Calculated properties

| formula | case | method | remark | result |
|---|---|---|---|---|
| bare Mo(110) | reaction Ti(NMe2)4 → Ti(NMe2)3* + NMe2* (Ti(NMe2)4 = tetrakis(dimethylamido)titanium), 1.12 nm² cell | optB88-vdW//r2SCAN+rVV10 | not checked against measurements | reaction energy (from the separated reactants to the adsorbed products) -2.74 eV |
| hydrogen-terminated Si(001)-2×1 surface, in-plane strain −1.5% (positive = tensile) | reaction H* + H* → H2(g) (recombinative desorption) with one atom from each of two neighbouring top atoms that aren't dimerised (SiH-H and SiH-H), 2.29 nm² cell | ωB97M-V//r2SCAN+rVV10 with a CCSD(T) cluster correction | not checked against measurements | reaction energy (to the separated products) 0.24 eV; reaction energy (to the adsorbed products, before desorption) 0.19 eV; desorption energy of the gaseous product 0.05 eV |
| CHCHCHCCHCH* fragmentation step giving CHCHCCH* + C2H2* on an Ru(10-11) slab | - | optB88-vdW//rev-vdW-DF2 | not checked against measurements | reaction energy (each species adsorbed separately) -0.22 eV |
| elementary step cyclo[CH(SiI2)CHCHCHCH]* → c-C5H5* + SiI2* on the silicon-terminated tetragonal MoSi2(112) surface | - | rev-vdW-DF2 | not checked against measurements; the surface itself rearranges; a pose with a barely broken bond is lower | reaction energy (each species adsorbed separately) 0.59 eV |
| carbon-depositing step CC(O)CHCO* → OCCHCO* + C* on the (0001) face of cobalt | - | RPBE//rev-vdW-DF2 | not checked against measurements | reaction energy (each species adsorbed separately) 0.04 eV |
| amorphous SiO2 with 4.1 OH per nm² | reaction [C2H3O2]* + AlMe2(OiPr) → Me* + [C2H3O2]AlMe(OiPr) (AlMe2(OiPr) = isopropoxodimethylaluminium) at a full inhibitor layer of acetic acid (bound by AcOH + OH* → C2H3O2* + H2O; 3.4 per nm²), less one molecule per cell,, 1.45 nm² cell | optB88-vdW//r2SCAN+rVV10 | not checked against measurements; one patch of a glass that a learned potential made; the slab has a lower form | reaction energy (from the separated reactants to the adsorbed products) -2.10 eV; reaction energy (from the separated reactants to the separated products) -1.00 eV |
| conversion of adsorbed TiF4 and adsorbed SiI3 into adsorbed TiF3 and adsorbed SiFI3 on Si-terminated C54-TiSi2(111) | - | optB88-vdW//rev-vdW-DF2 | this method puts whole depositions too far uphill | reaction energy (each species adsorbed separately) 0.50 eV |
| surface step N(CH3)2* + N2H4* → HN(CH3)2* + NH2NH* on the N/Ti-terminated (100) face of TiN | - | optB88-vdW//rev-vdW-DF2 | not checked against measurements | reaction energy (each species adsorbed separately) -0.27 eV |
| dissociation step CH2C(ad) → CH2(ad) + C(ad) on β-Mo2N(001) with mixed Mo/N termination | - | r2SCAN+rVV10//rev-vdW-DF2 | not checked against measurements | reaction energy (each species adsorbed separately) -0.18 eV |
| clean W(110) surface | reaction [C2H3O2]* + HfCpCl3 → Cl* + [C2H3O2]Hf(C5H5)Cl2* (HfCpCl3 = trichloro(cyclopentadienyl)hafnium) at a full inhibitor layer of acetic acid (bound by AcOH → C2H3O2* + ½ H2; 7.4 per nm²), less one molecule per cell,, 1.48 nm² cell | rev-vdW-DF2//r2SCAN+rVV10 | not checked against measurements; a product has no bond to the surface, and might desorb | reaction energy (from the separated reactants to the adsorbed products) 0.26 eV |
| surface step AlH(N(CH3)3)* → AlH* + N(CH3)3* on the Al/Rh-terminated RhAl(110) surface | - | optB88-vdW//rev-vdW-DF2 | this method puts whole depositions too far uphill | reaction energy (each species adsorbed separately) 0.14 eV |
| conversion of Ta(NH)I5* + H* to Ta(NH)I4* + HI* on the N termination of ε-TaN(10-11) | - | RPBE//rev-vdW-DF2 | this method puts whole depositions too far uphill; a pose with a barely broken bond is lower | reaction energy (each species adsorbed separately) -1.25 eV |
| reaction Ru(Me-amd)(CO)* → Ru(Me-amd)* + CO* on Al-terminated RuAl(100) | Me-amd: N,N'-dimethylacetamidinate | rev-vdW-DF2 | this method puts whole depositions too far uphill | reaction energy (each species adsorbed separately) 2.31 eV |
| amorphous Al2O3 with 7.2 OH per nm² | reaction O-H* + InMe3 → O-InMe2* + CH4 (InMe3 = trimethylindium), 1.11 nm² cell | ωB97M-V//r2SCAN+rVV10 | not checked against measurements; one patch of a glass that a learned potential made; the slab has a lower form | reaction energy (from the separated reactants to the adsorbed products) -2.56 eV; reaction energy (from the separated reactants to the separated products) -2.31 eV; desorption energy of the gaseous product 0.25 eV |
| otherwise H-passivated Ge(001) 2×1 strained −3.0% in plane | reaction Cl* + H* → HCl(g) (recombinative desorption; both atoms leave one Ge atom) with both atoms from the first of two neighbouring top atoms that aren't dimerised (GeH-Cl and GeH-H), 2.41 nm² cell | r2SCAN+rVV10 | not checked against measurements | reaction energy (to the separated products) 1.42 eV; reaction energy (to the adsorbed products, before desorption) 1.18 eV; desorption energy of the gaseous product 0.24 eV |
| the reaction Rh(EtCp)(chd)* + H* → Rh(chd)* + EtCpH* on Rh(111) | EtCpH: 1-ethylcyclopentadiene, chd: 1,3-cyclohexadiene | r2SCAN+rVV10//rev-vdW-DF2 | this method puts whole depositions too far uphill; the slab's lower magnetic state isn't used | reaction energy (each species adsorbed separately) -1.51 eV |